Calculations on the etch step *SnBr + HBr(g) → *SnBr-Br + H (on 1 O) (HBr splitting its H-Br bond; once the site has reacted with 1 HBr) on bare rutile SnO2(110) (1.29 nm² cell) with rev-vdW-DF2//r2SCAN+rVV10 (remark: not checked against measurements; other bonds change too; sensitive to the slab's thickness; the product isn't quite the equation's) yield a product energy minus the sum of the isolated reactant energies of -0.43 eV.
With rev-vdW-DF2, we obtain for the CCHCHCHCCC* fragmentation step giving CCHCHCHC* + C2* on a RuAl(110) slab with an Al/Ru mixed termination (remark: not checked against measurements) a reaction energy with each species adsorbed separately of -0.27 eV.
With optB88-vdW//rev-vdW-DF2, we obtain for Al(C2H5)I2* → Al(C2H5)I* + I* over the clean Al-terminated D023-ZrAl3(110) surface (remark: this method puts whole depositions too far uphill) a reaction energy with each species adsorbed separately of -0.22 eV.
Calculations on the reaction Rh(CH3)(PF3)2* → Rh(PF3)2* + CH3* on Rh(100) with r2SCAN+rVV10//rev-vdW-DF2 (remark: this method puts whole depositions too far uphill; a bond is so stretched that an adsorbate may be little more than its pieces; a ligand is bound by another atom than usual) yield a reaction energy with each species adsorbed separately of -0.24 eV.
Calculations on the reaction O-H* + O-SiH3* → (O)2SiH2* + H2 (later ligand exchange; following O-H* + SiH3(NiPr2) → O-SiH3* + HNiPr2; the grafted Si is bonded to one O of the surface) on hydroxylated alpha-Al2O3 (0001) surface with 15.3 bridging OH groups per square nanometre (surface supercell of 1.37 nm²) with ωB97M-V//r2SCAN+rVV10 (remark: not checked against measurements) yield a reaction energy to separated products at the most favourable site found of -0.32 eV.
With PBE0-D3(BJ) on r2SCAN+rVV10 geometries, we obtain for the reaction Ti-O + HBr → Ti-Br + H-O of one molecule with one Ti-O bond in amorphous phase of TiO2 (one bond chosen for a low-lying TS, d(Ti–O) = 1.92 Å, ∠Ti–O–Ti = 101° and 131° from this bond, 5 O on the attacked Ti, 3 Ti on the leaving O) (remark: the same calculation in r2SCAN+rVV10 missed its lab check on reaction energies; a learned potential made the glass; other bonds change too; the search is unsure in glasses with a metal; the molecule falls apart with no barrier; the attacked bond doesn't fully break) an E(product) − E(empty glass) − E(free molecule) of -0.05 eV.
Calculations on the etch step (*O)3SiCl + HF(g) + H2O(g) → (*O)2SiClF + *OH + H2O(g) (HF breaking the Si-O back bond, with H2O as the proton's relay) on chlorine-covered α-cristobalite SiO2(101) at 4.9 Cl atoms/nm² (in-plane cell area of 1.63 nm²) with r2SCAN+rVV10 (remark: not checked against measurements; the product is barely a minimum) yield a reaction energy from separated reactants to adsorbed products of 0.10 eV.
With r2SCAN+rVV10//rev-vdW-DF2, we obtain for the reaction Al(dmap)I* → AlI* + dmap* on Al-terminated Ni2Al3(10-11) (dmap: 1-dimethylamino-2-propoxide) (remark: this method puts whole depositions too far uphill) a reaction energy with each species adsorbed separately of 0.03 eV.
With r2SCAN+rVV10//rev-vdW-DF2, we obtain for the reaction TiCpCl3* + Si* → TiCpCl2* + SiCl* on Si/Ti-terminated Ti5Si3(0001) (remark: this method puts whole depositions too far uphill; run without spin, with rev-vdW-DF2's change with spin added; the program warned about an electronic state; an adsorbate's ring lies on the surface, and has nearly left its metal) a reaction energy with each species adsorbed separately of -1.01 eV.
With rev-vdW-DF2, we obtain for the reaction C2H6* → 2 CH3* on Mo/Si-terminated tetragonal MoSi2(110) (remark: not checked against measurements) a reaction energy with each species adsorbed separately of 0.46 eV.
With RPBE//r2SCAN+rVV10, we obtain for the etch step (*N)2(*NH)Si(NH2) + HCl(g) → (*N)2(*NH)SiCl + NH3(g) (HCl replacing NH2) on β-Si3N4(0001) surface with 6.0 NH2 and 6.0 NH groups per nm² (cell area 1.50 nm²) (remark: not checked against measurements) an energy change of reaction, separated reactants to products after desorption of -0.49 eV, a reaction energy from the separated reactants to the adsorbed products, before desorption of -0.51 eV and a desorption energy (E_des) of the gas-phase product of 0.02 eV.
Calculations on the decomposition of NiCl2* to NiCl* + Cl* over Ni/Si-terminated NiSi(111) in the presence of coadsorbed N(CH3)2 (3.5 nm⁻²) (A = 1.16 nm²) with r2SCAN+rVV10//rev-vdW-DF2 (remark: this method puts whole depositions too far uphill; the layer rearranges into a higher form than its reference, and a lower one may exist; it may split as it lands) yield a reaction energy with each species adsorbed separately of -0.77 eV.
Calculations on bond cleavage in AlH(CH3)2* yielding Al(CH3)2* and H* on the Al/Ni-terminated (110) facet of NiAl decorated with Ni adatoms at 22.4 nm⁻² (A = 0.94 nm²) with r2SCAN+rVV10//rev-vdW-DF2 (remark: this method puts whole depositions too far uphill; the surface itself rearranges; may include the slab's own magnetism; the program warned about an electronic state; the layer rearranges into a higher form than its reference, and a lower one may exist; an adsorbed state may be short-lived; it may split as it lands) yield a reaction energy with each species adsorbed separately of -0.25 eV.
With optB88-vdW//rev-vdW-DF2, we obtain for iodine-assisted abstraction SiH4* + I* → SiH3* + HI* on Mo(110) precovered with 6.2 I per nm² (A = 1.12 nm²) (remark: not checked against measurements; the layer rearranges into a higher form than its reference, and a lower one may exist; it may split as it lands; an adsorbed state may be short-lived) a reaction energy with each species adsorbed separately of 1.04 eV.
Calculations on the reaction Ru(CH3NC(CH3)NCH2)(Me-amd)* → Ru(Me-amd)* + CH3NC(CH3)NCH2* on Ru(10-15) (Me-amd: N,N'-dimethylacetamidinate) with r2SCAN+rVV10//rev-vdW-DF2 (remark: this method puts whole depositions too far uphill) yield a reaction energy with each species adsorbed separately of -0.38 eV.
With r2SCAN on r2SCAN+rVV10 geometries, we obtain for the reaction Zr-O + NH3 → Zr-NH2 + H-O of one molecule with one Zr-O bond in amorphous phase of Zr2Al2O7 (reaction at one typical 2.17 Å bond, where the attacked Zr has 7 O ligands and the departing O binds 1 Al and 2 Zr at 97° and 107° to that bond) (remark: the same calculation in r2SCAN+rVV10 missed its lab check on reaction energies; a learned potential made the glass; other bonds change too; the search is unsure in glasses with a metal; the attacked bond doesn't fully break) an E(product) − E(empty glass) − E(free molecule) of 2.86 eV.
Calculations on the reaction Ge-Se + HF → Ge-F + H-Se of one molecule with one Ge-Se bond in amorphous phase of GeSe (one bond chosen for product stability, 2.4 Å long, coordination 4 Se at the attacked Ge and 2 Ge at the leaving Se, angle at that Se 94°) with PBE0-D3(BJ) on r2SCAN+rVV10 geometries (remark: the same calculation in r2SCAN+rVV10 missed its lab check on reaction energies; a learned potential made the glass) yield an E(product) − E(empty glass) − E(free molecule) of -0.08 eV.
Calculations on the reaction O-H* + MgCp2 → O-Mg(C5H5)* + CpH (first ligand exchange) on hydroxylated m-ZrO2(-111) slab carrying 4.5 bridging OH groups per square nanometre (simulation cell of area 1.33 nm²) with r2SCAN+rVV10 (remark: not checked against measurements) yield a final-state energy with the by-product desorbed, referenced to the isolated reactants of -0.56 eV, an energy of the separated products relative to the separated reactants for the best site identified of -1.32 eV, a reaction energy from isolated reactants to adsorbed products (before desorption) of -1.40 eV and a desorption energy E_des of the gaseous product of 0.84 eV.
With optB88-vdW//rev-vdW-DF2, we obtain for the Langmuir–Hinshelwood step cyclo[C(CH2CH3)(O)CHCHCHCH](a) + O(a) → cyclo[C(CH2CH3)(O)CHCCHCH](a) + OH(a) over Ir(100) (remark: not checked against measurements) a reaction energy with each species adsorbed separately of 0.37 eV.
Calculations on the ligand transfer F* + SiHCl(CH3)2 → Cl* + SiHF(CH3)2, which hands Cl to a top Al atom (originally bonded to 5 F) on α-AlF3(01-12) at its fivefold-coordinated site (cell area 1.92 nm²) with r2SCAN+rVV10 (remark: not checked against measurements; the ligand ends on another atom) yield a reaction energy from the deepest bound state found to the separated products of 1.69 eV.
With optB88-vdW//rev-vdW-DF2, we obtain for Al(C2H5)2I* dissociating to Al(C2H5)2* + I* on Al/Cu-terminated η2-CuAl(001) (b < c < a) (remark: this method puts whole depositions too far uphill) a reaction energy with each species adsorbed separately of 0.05 eV.
With rev-vdW-DF2, we obtain for the reaction Al(CH3)3* → Al(CH3)2* + CH3* on Al/Sc-terminated Al3Sc(111) precovered with 10.3 Sc per nm² (1.16 nm² cell) (remark: this method puts whole depositions too far uphill; the surface itself rearranges; the program warned about an electronic state) a reaction energy with each species adsorbed separately of -0.15 eV.
With RPBE//r2SCAN+rVV10, we obtain for the reaction Si2H6 → SiH3* + SiH3* (dissociative adsorption) on bare Pt(111) (1.07 nm² cell) (remark: not checked against measurements; its electronic state is in doubt; other bonds change too) a reaction energy with the separated reactants as the zero of energy, to the product of -3.18 eV.
Calculations on decomposition of adsorbed Cu(CH3C(O)CHC(CH2)O) to Cu* plus CH3C(O)CHC(CH2)O* on the θ-CuAl2(101) surface terminated by Al and Cu with rev-vdW-DF2 (remark: this method puts whole depositions too far uphill) yield a reaction energy with each species adsorbed separately of -0.39 eV.
With r2SCAN+rVV10//rev-vdW-DF2, we obtain for the reaction Ni(tmeda)Cl2* → Ni(CH3N(CH3)CH2CHN(CH3)CH3)Cl2* + H* on Ni(111) (tmeda: tetramethylethylenediamine) (remark: this method puts whole depositions too far uphill; may be bound too weakly, as this method favours another spin) a reaction energy with each species adsorbed separately of -0.71 eV.
With RPBE//r2SCAN+rVV10, we obtain for the etch step (*Ge)(*Si)Si(OH)2 + H2O(g) + H2O(g) → (*Ge)Si(OH)3 + *SiH + H2O(g) (H2O breaking the Si-Si back bond, with a second H2O as the proton's relay; once the site has reacted with 1 H2O) on H-terminated Si0.5Ge0.5(100)-(2×1) with one H per dimer atom (the Si whose 2.36 Å bond is severed, initially bonded to O (1.64, 1.65 Å), Si (2.36 Å) and Ge (2.41 Å), simulation cell of 1.22 nm²) (remark: not checked against measurements; one random arrangement of the alloy; other bonds change too) a ΣE(isolated products) − ΣE(isolated reactants) of -0.33 eV, a reaction energy from separated reactants to adsorbed products of -1.49 eV and a desorption energy of the gas-phase product of 1.16 eV.
With rev-vdW-DF2, we obtain for CH2NH* → CH2* + NH* on the Si-terminated HfSi(210) surface (b < c < a) (remark: not checked against measurements) a reaction energy with each species adsorbed separately of -1.08 eV.
With r2SCAN+rVV10//rev-vdW-DF2, we obtain for Ta(CH3)2(NH)Cl2(ads) → Ta(CH3)2NCl2(ads) + H(ads) on ε-TaN(10-11) (N termination) (remark: this method puts whole depositions too far uphill) a reaction energy with each species adsorbed separately of -0.93 eV.
Calculations on the etch step F(g) → F (on the site's neighbour Si), with the surface's Si-Si (the named bond) parted (the first reaction of F• near the Si-Si chain bond of (*Si)(*SiH)SiF2; once the site has reacted with 1 HF) on slab of Si(110) whose top-layer atoms are each capped with one H (in-plane cell area of 1.25 nm²) with HSE06-D3(BJ)//r2SCAN+rVV10 with a ωB97M-V cluster correction (remark: not checked against measurements) yield a product energy minus the sum of the isolated reactant energies of -3.08 eV.
With RPBE//r2SCAN+rVV10, we obtain for the ligand transfer Cl* + CF3COOH → CF3COO* + HCl, which hands CF3COO to a top Hf atom (originally bonded to 4 O and 3 Cl) on chlorinated (-111) facet of m-HfO2 carrying 9.2 Cl per square nanometre (cell area 1.31 nm²) (remark: not checked against measurements; a far lower form of the product probably exists; includes the strain of a crowded layer) a reaction energy from the separated reactants to the adsorbed products, before desorption of 0.80 eV.
Calculations on the elementary step SiI3OC(CH3)(CHC(CH3)(O))* → SiI2OC(CH3)(CHC(CH3)(O))* + I* over the Co/Si-terminated CoSi2(110) slab with RPBE//rev-vdW-DF2 (remark: not checked against measurements; a lower, chelated state may have been missed) yield a reaction energy with each species adsorbed separately of -1.40 eV.
Calculations on the reaction HI* → H* + I* on Si-terminated ZrSi2(021) (axes c < a < b) with optB88-vdW//rev-vdW-DF2 (remark: not checked against measurements) yield a reaction energy with each species adsorbed separately of -1.93 eV.